First-principles data

Q: What does v2-sregTM give for Mg₃IrAu₂ (110) in P4/mmm (13.4 Å thin film)?
A: The work function is 4.2 eV.

Q: What does HSE06 hybrid DFT give for a neutral Ti vacancy (site 2 of 2) in TiMoSiC3 in P3m1 (48-atom cell)?
A: The density of states within about 0.4 eV of the Fermi level is 0.171 states/eV per atom.

Task: estimate the HISS result for NaGeP (112̄0) in P6₃mc (3.6 Å thin film).
Answer: electron affinity 2.5 eV

Experimentally, V2O5 (Pmmn) has a band gap of 2.23 eV.
Q: What does sX-LDA give for V₂O₅ (vanadium pentoxide) in P2₁/c?
A: The computed band gap is 3.5 eV.

Q: What does DFT (PBEsol) give for Pt₉Cu₂Ga in P4/mmm?
A: The density of states within about 0.4 eV of the Fermi level is 0.812 states/eV per atom.

Q: What does MACE-MPA-0 (machine-learned potential) give for Mg₂CoAs₂O₈ in P1̄?
A: The volume is 13 Å³ per atom.

Q: What does PET-OMat-S (machine-learned potential) give for Co₂Ag₃Al₃ in Cm?
A: The lowest optical phonon at the zone centre (negative if imaginary) is 29.37 cm⁻¹.

Task: estimate the DFT (PBEsol) result for a neutral missing Fe atom (v_Fe) (site 2 of 2) in YFe₆Ga₆ in Immm (26 atoms/cell).
Answer: density of states within about 0.4 eV of the Fermi level 0.649 states/eV per atom, spin polarisation near the Fermi level -20.87 %, net spin moment of the cell 18.65 μB and largest spin moment on one atom 1.916 μB

Q: What does r2SCAN meta-GGA give for Hg substituting for In (4-fold site) in a sheet of ZnIn2S4 (1 in 8) (remark: doubtful: the moment doesn't fit the electron count, so bands are partly filled on this k-mesh)?
A: The net spin moment of the cell is 0.556 μB and the largest spin moment on one atom is 0.094 μB.

Q: What does r²SCAN+rVV10 give for Mg₇NiO₈ in P4/mmm?
A: The largest spin moment on one atom is 1.689 μB.

Q: What does r²SCAN+D3(BJ)+SOC give for NbRuGe (112̄0) in P6̄m2 (4.2 Å thin film)?
A: The work function is 4.5 eV.

Task: estimate the DFT (PBEsol) result for LaYRuPd (110) in F4̄3m (4.9 Å thin film).
Answer: work function 3.1 eV

Q: What does r2SCAN meta-GGA give for Ni₇Ge in P6̄m2?
A: The formation energy is -0.1 eV per atom.

Task: estimate the DFT (PBEsol) result for Ta on the Mn site (Ta_Mn) (site 1 of 2) in ZnMnSiO₅ in P1̄ (1 of 4 replaced) (remark: not the ground state).
Answer: net spin moment of the cell 10 μB and largest spin moment on one atom 2.908 μB

Q: What does r²SCAN+rVV10 give for the (010) surface of ZrNbNiP in P21/m (5.3 Å film)?
A: The density of states within about 0.2 eV of the Fermi level is 0.930 states/eV per atom.

Q: What does PBEsol+DMFT give for AgCu₂Cl₄ in P4̄2m?
A: The largest lasting moment of a d shell in the paramagnet is 0.005 μB and the largest instantaneous moment of a d shell is 0.151 μB.

Q: What does LAK give for the (11-20) surface of LiGeBiTe3 in P3m1 (4.3 Å film)?
A: The ionization potential is 4.7 eV.

Task: estimate the HISS result for Al₂V₂O₇ (001) in C2/c (4.8 Å thin film).
Answer: net magnetic moment 0.2 μB per atom

Task: estimate the PET-OMat-S (machine-learned potential) result for a neutral Mg-on-Zn antisite defect (Mg_Zn) in MgLa₄Zn in P4/mmm (relative to the pure elements, supercell of 24 atoms).
Answer: formation energy 0.6 eV

Task: estimate the HSE06 hybrid DFT result for the (100) surface of SnTe5 in P2/m (5.5 Å film).
Answer: computed band gap 0.4 eV

Q: What does WC give for NaGeSb (101̄0) in P6₃mc (13.9 Å thin film)?
A: The work function is 3.8 eV.

Task: estimate the r²SCAN+SOC result for Si on the In site (Si_In) (site 1 of 2) in In₄GaAl₃Sb₈ in R3m (1 of 8 replaced) (remark: doubtful: it includes the strain energy of another functional's geometry).
Answer: substitution energy 1.5 eV

Q: What does DFT (PBEsol) give for Ti₆InSb₂ (101̄0) in P6̄2m (6.3 Å thin film)?
A: The density of states within about 0.2 eV of the Fermi level is 2.025 states/eV per atom.

Task: estimate the DFT (PBEsol) result for UTi₂O₆ (110) in C2/m (6.8 Å thin film).
Answer: mean distance to the nearest neighbour 1.888 Å, distance between the film's outermost nuclei 5.861 Å and shortest distance between two atoms 1.799 Å